Computed values

1. HgMo2Te4 (P-3m1): hybrid DFT (HSE06) calculated least direct gap 1.39 eV, calculated band gap with spin-orbit coupling 1.11 eV